First-principles data

formula	system	functional	remark	result
Ru segregant at the Ta-terminated Rh(111)/WC-type TaN(0001) coincidence interface	substitution at the most compressed Rh site, coverage one solute per 1.00 nm², 16 and 13 surface cells matched, relative rotation 13.9°, TaN strained 1.5% and 1.5%	r2SCAN	not checked against measurements; an idealized interface, with no sites tried inside the TaN	segregation energy from a substitutional site in bulk Rh (negative if bound) 0.11 eV
Nb solute at the Σ5(310)[001] STGB in fcc Rh	solute swapped for a Rh atom 2.9 Å from the plane of the boundary, one per 0.91 nm² of boundary area	r2SCAN	this method missed its lab check	segregation energy from a substitutional site in bulk Rh (negative if bound) 0.04 eV
In segregant at the Ti-terminated Rh(111)/TiN(111) coincidence interface	solute coverage 1 atom per 1.00 nm², 16:13 coincidence cell, 13.9° rotation, TiN strained -0.4% and -0.4%	r2SCAN	not checked against measurements; an idealized interface, with no sites tried inside the TiN	segregation energy from a substitutional site in bulk Rh (negative if bound) (most stable site) -0.26 eV
Cu at the coincidence interface of Rh(111) with two sheets of graphene	one solute atom per 0.81 nm², matched at 13:16 surface cells, rotated by 13.9°, graphene strained by -1.6% and -1.6%	RPBE+D4	not checked against measurements; an idealized interface, with no sites tried inside the graphene; its dispersion energy is unsure; its electronic state is unsure	segregation energy from a substitutional site in bulk Rh (negative if bound) (most stable site) -0.46 eV